Calculated properties

PET-OMat-S (machine-learned potential) predicts that TiWAs₂ (Imm2) ((010) plane strained biaxially by -1%) has a ΔE vs. the undeformed cell of 2.404 meV atom⁻¹ and an average in-plane normal stress (+ tensile, − compressive) of -2.300 GPa.

SevenNet-l3i5 (machine-learned potential) predicts that ZrMoN₂ (P-6m2) ((0001) plane strained biaxially by +1%) has a ΔE vs. the undeformed cell of 3.340 meV atom⁻¹ and an average in-plane normal stress (+ tensile, − compressive) of 4.574 GPa.